Calculated properties

Formula, Symmetry, Case, Method, Remark, Result, measured
Sr2IrNiO6, I4/m, -, PBE, doubtful, density of states N(E) averaged over approximately EF ± 0.2 eV 0.246 states/eV per atom; spin polarization near the Fermi level 8.18 %, -
RuH3, R-3c, at 12 GPa, LDA, -, net magnetic moment μ 0.00 μB per atom, -
Sn5Ge3, P-43m, -, SevenNet-0 (machine-learned potential), -, estimated Vickers hardness (empirical correlation) 1.747 GPa; longitudinal sound velocity vl (polycrystalline) 3.256 km s⁻¹; vt (polycrystal) 1.477 km s⁻¹; elastic-constant Debye temperature TD 156.6 K, -
La2CoAlO6, P4/mmm, -, PBEsol, -, density of states N(E) averaged over approximately EF ± 0.2 eV 0.373 states/eV per atom; spin polarization near the Fermi level -73.53 %, -
Pb2ZrSnO6, P4mm, -0.5% biaxial strain in the (110) plane, PBEsol, -, a-axis lattice constant 4.119 Å; lattice constant c 8.252 Å; theoretical density 8.545 g/cm^3; average nearest-neighbor distance 2.139 Å; minimum first-shell distance around Pb 2.543 Å; distance from lead to the furthest atom in its first coordination sphere 2.580 Å, -
SiGe, Cm, +3% biaxial strain in the (001) plane, CHGNet 0.3.0 (machine-learned potential), -, elastic strain energy 6.712 meV/atom; average in-plane stress (σxx + σyy)/2 (tensile > 0) 1.688 GPa, -
Nb6AlIn, Pm-3, -, SevenNet-l3i5 (machine-learned potential), -, ΔEf -0.09 eV per atom, -
Pt2Te2SeS, Pm, -, PW91, doubtful: it includes the strain energy of another functional's geometry, ΔEf -0.36 eV per atom, -
4H-SiC, P63mc, -3.6% biaxial strain in the (0001) plane, LDA, -, hole effective mass mh* harmonically averaged over directions 0.782 m0; elastic strain energy 55.26 meV/atom; average in-plane stress (σxx + σyy)/2 (tensile > 0) -25.77 GPa, "unstrained SiC (4H, P63mc): hole mass = 1 m_e (density-of-states)"
Pb2FeTaO6, Fm-3m, spins alternating (111) planes, HSE06, -, computed VBM–CBM gap 3.50 eV, -
LiSbHf2O6, I-42m, -, PBEsol, -, hole effective mass mh* harmonically averaged over directions 1.392 m0, -
NbVN2, Imm2, -, PBE, -, volume per atom 9.9 Å3/atom, -